Simulation summary

indium metal (space group R-3m) was studied in r²SCAN, where its density of states within about 0.4 eV of the Fermi energy equals 0.404 states/eV per atom and its highest Γ-point phonon frequency of the simulation cell equals 136.6 cm-1. Co3PtPd8Ni4 (space group R3m) was studied in PBEsol, where its density of states within about 0.4 eV of the Fermi energy equals 1.340 states/eV per atom, its spin polarization near E_F equals -54.05 % and its maximum spin magnetic moment on a single atom equals 1.995 μB. Within r²SCAN, CuRh2Se4 (space group Fd-3m) (under 20 GPa pressure) is found to have a density of states within about 0.4 eV of the Fermi energy of 0.390 states/eV per atom. Cd4Hg2S3Se3 (space group P-3m1) was studied in r²SCAN (remark: doubtful), where its density of states within about 0.4 eV of the Fermi energy equals 0.178 states/eV per atom. Zr4Al2CN (space group P-3m1) was studied in r²SCAN, where its density of states within about 0.4 eV of the Fermi energy equals 0.351 states/eV per atom. Mo4SeTe7 (space group Pm) was studied in PBE+D3(BJ), where its density of states within about 0.4 eV of the Fermi energy equals 0.357 states/eV per atom. Within PBEsol, AgCu3As4S4 (space group Pm) is found to have a density of states within about 0.4 eV of the Fermi energy of 0.109 states/eV per atom. GeSi6C7 (space group R3m) (under 6 GPa pressure) was studied in GFN1-xTB (tight binding), where its density of states within about 0.4 eV of the Fermi energy equals 0.235 states/eV per atom. Within PBE, SnZnS2 (space group P4/mmm) is found to have a density of states within about 0.4 eV of the Fermi energy of 0.282 states/eV per atom. Within PBEsol, B2 PtHf is found to have a density of states within about 0.4 eV of the Fermi energy of 0.847 states/eV per atom. ordered WGe0.2Si1.8 (space group Fmm2) (-2% biaxial strain parallel to (001)) was studied in PBE, where its density of states within about 0.4 eV of the Fermi energy equals 0.157 states/eV per atom, its strain energy equals 18.07 meV atom⁻¹ and its average of the two in-plane principal stresses (tension taken as positive) equals -10.57 GPa. Within PBEsol, TaZr2TiSi8 (space group Amm2) is found to have a density of states within about 0.4 eV of the Fermi energy of 0.372 states/eV per atom. FeSb (space group P63/mmc) was studied in r²SCAN (remark: doubtful: the average over energy may be far from the value at the Fermi level itself, and can even change the other way), where its density of states within about 0.4 eV of the Fermi energy equals 1.214 states/eV per atom. Within r²SCAN, Ag10Cu2Sn3Sb (space group Pm) (ε_[010] = +1.6%, uniaxial) is found to have a density of states within about 0.4 eV of the Fermi energy of 0.250 states/eV per atom, a strain energy of 0.970 meV atom⁻¹ and a uniaxial stress (tension positive) of 1.071 GPa. YPd3N2I2 (space group Cc) (biaxially strained by -4.5% in the (001) plane, cell otherwise fixed) was studied in PBE, where its density of states within about 0.4 eV of the Fermi energy equals 0.442 states/eV per atom, its strain energy equals 24.59 meV atom⁻¹ and its average of the two in-plane principal stresses (tension taken as positive) equals -4.043 GPa. Within PBEsol, CsErSe4 (space group P4/nbm) (ε_[001] = +1.6%, uniaxial) (remark: not the ground state) is found to have a density of states within about 0.4 eV of the Fermi energy of 0.881 states/eV per atom, a spin polarization near E_F of -80.81 %, a maximum spin magnetic moment on a single atom of 2.631 μB, a strain energy of 1.366 meV atom⁻¹ and a uniaxial stress (tension positive) of 0.866 GPa.